rhombohedral Mg2Zn5Te7 in R3m | hybrid DFT (HSE06) | calculated bandgap 2.32 eV
rhombohedral Lu2Al2GaN5 in R-3m, uniaxial [1-100] strain of -2.4% | PBE0 | calculated bandgap 2.80 eV
tetragonal VIr in I4_1/amd | DFT (r2SCAN) | calculated bandgap 0.00 eV
cubic SiF4 in I-43m | DD-r²SCANH | calculated bandgap 15.57 eV